non-crystalline InGaZnO$_4$ formed by cooling at 3 kelvin per picosecond, Ga atom (bonded to 4 O; 3.60 Å from the defect) at interstitial H (charge -1; as a hydroxyl; nearest metals Ga at 2.3 Å, Zn at 2.5 Å, Zn at 2.6 Å, In at 3.0 Å and Zn at 3.1 Å) by r2SCAN (remark: such values missed their lab check; a learned potential made the glass; it may ionize in a larger cell; metals trap two of the electrons, and in HSE06 such forms are almost never as stable as charge +1) -> quadrupole coupling C_Q of ⁷¹Ga 20.3 MHz, field-gradient asymmetry η 0.17
Ga$_2$O$_3$ (amorphous), Ga atom (bonded to 6 O at 1.90 to 2.24 Å), sample 2, generated by quenching, no defect introduced by r²SCAN with semicore states (remark: such values missed their lab check; a learned potential made the glass) -> quadrupole coupling C_Q of ⁷¹Ga -14.7 MHz